{"compound": "LiSbTe₂", "space_group": "R3̄m, no. 166", "system": "temperature: 600, carriers: holes, doping: 19", "method": "AMSET in r2SCAN with spin-orbit coupling", "S (AMSET, p = 10¹⁹ cm⁻³, T = 600 K) [μV K⁻¹]": 439}